First-principles data

According to RPBE, diffusion of the pair of substitutional Cl and a vacancy on Ti sites along the (131) twin boundary in C54 TiSi2 (lattice parameters labelled so that a < b < c) (remark: not checked against measurements; may depend on the cell's width; the defect's lowest form includes an antisite, and might come apart) has a segregation energy from the same defect in bulk TiSi2 (negative if bound) of -1.87 eV.